Calculations on Nb10Sn3Ge3 (space group Fmm2) with r2SCAN yield an avg. Im ε_inter for λ from 800 to 2500 nm of 42.